Computed values

crystal	symmetry	case	method	result
barium disilicide (BaSi2)	P4_332	+1% uniaxial strain along [001]	vdW-DF3-opt2	energy relative to the unstrained cell 0.440 meV/atom; uniaxial stress, positive in tension 0.571 GPa
HfSnPt2Se8	P2/m	+2.4% uniaxial strain along [100]	r2SCAN+D3(BJ)	energy relative to the unstrained cell 4.136 meV/atom; uniaxial stress, positive in tension 2.347 GPa
ordered Ge0.125Si0.875	P-43m	+2.4% uniaxial strain along [111], other dimensions held	GFN1-xTB (tight binding)	energy relative to the unstrained cell 5.935 meV/atom; uniaxial stress, positive in tension 3.465 GPa
MgTiIrAl	F-43m	+2.4% biaxial strain in the (001) plane, other dimensions held	DFT-r2SCAN	energy relative to the unstrained cell 17.16 meV/atom; mean in-plane stress, positive in tension 7.471 GPa
stannite CZGSe	-	-1% biaxial strain in the (001) plane	DFT-PBEsol	energy relative to the unstrained cell 1.066 meV/atom; mean in-plane stress, positive in tension -0.807 GPa
ZnSeF	C2	+1.6% biaxial strain in the (001) plane	DFT-r2SCAN	energy relative to the unstrained cell 1.926 meV/atom; mean in-plane stress, positive in tension 0.900 GPa
zinc indium selenide (ZnIn2Se4)	P-42m	-2% biaxial strain in the (001) plane	r2SCAN+D4	energy relative to the unstrained cell 3.836 meV/atom; mean in-plane stress, positive in tension -1.174 GPa
Cu2O	Pn-3m	+2% biaxial strain in the (110) plane	PET-OMAD-S+D3(BJ) (machine-learned potential)	energy relative to the unstrained cell -1.289 meV/atom; mean in-plane stress, positive in tension -0.419 GPa
tetragonal SrCuO2	-	+1.5% uniaxial strain along [100]	PET-OMAD-S (machine-learned potential)	energy relative to the unstrained cell 1.648 meV/atom; uniaxial stress, positive in tension 2.691 GPa
CsTlIn2I4	P2/m	+0.5% uniaxial strain along [010]	DFT-PBEsol	energy relative to the unstrained cell 0.028 meV/atom; uniaxial stress, positive in tension 0.041 GPa
TiGeSi2O8	Immm	+1.6% biaxial strain in the (001) plane, other dimensions held	optB88-vdW	energy relative to the unstrained cell 10.22 meV/atom; mean in-plane stress, positive in tension 10.79 GPa
Ti2CuPd5	I4/mmm	-3.6% biaxial strain in the (001) plane	CHGNet 0.3.0 (machine-learned potential)	energy relative to the unstrained cell 19.76 meV/atom; mean in-plane stress, positive in tension -6.521 GPa
2H-zinc(II) sulfide	-	+4.5% shear strain between [1-100] and [0001]	Stillinger-Weber (force field)	energy relative to the unstrained cell 2.721 meV/atom; shear stress 1.037 GPa
Al6P5As	P-4m2	-0.8% uniaxial strain along [001]	DFT-PBEsol	energy relative to the unstrained cell 0.342 meV/atom; uniaxial stress, positive in tension -0.627 GPa
LaGeN2F	Cmcm	-2.4% uniaxial strain along [100]	PBEsol+D3	energy relative to the unstrained cell 3.303 meV/atom; uniaxial stress, positive in tension -2.939 GPa
MgV2S6	C2/m	+1.5% biaxial strain in the (001) plane	DFT-r2SCAN	energy relative to the unstrained cell 1.955 meV/atom; mean in-plane stress, positive in tension 0.889 GPa